Task: estimate the a mean-field microkinetic model on RPBE//rev-vdW-DF2 (worse than guessing on published processes) result for thermal-mode ALD Mo on Mo(110) (precursor: MoO₂Cl₂, co-reactant: SiH(CH₃)₃) (doses: 10 Pa for 2 s then 100 Pa for 10 s, with 5 s purges) (remark: this model missed its lab check; some by-products' volatility is assumed; saturation is unsure, as dense layers rebuild the surface; no growth of Mo; that may be false, as this functional puts deposition too far uphill).
Answer: net Mo loading per cycle at T = 100 °C 0.00 atoms/nm²